Computed values

| Compound | Space group | Case | Method | Remark | Energy of formation [eV] |
|---|---|---|---|---|---|
| HfWN | P31m, no. 157 | neutral Hf_i, 27-atom cell, from the pure elements | rev-vdW-DF2 | doubtful: it includes the strain energy of another functional's geometry | 8.73 |
| Hf2ZrTiO8 | P2, no. 3 | neutral Zr_Hf (site 2 of 2), 36-atom cell, from the pure elements | DFT-PBEsol | doubtful | 0.42 |
| Nb2WCN2 | Amm2 | neutral N vacancy (next to 2 Nb and 4 W), 30-atom cell, from the pure elements | MACE-MPA-0 (machine-learned potential) | - | 2.10 |
| InGaS3 | R3c, no. 161 | neutral S_i, 30-atom cell, from the pure elements | DFT (LDA) | doubtful: it includes the strain energy of another functional's geometry | 0.12 |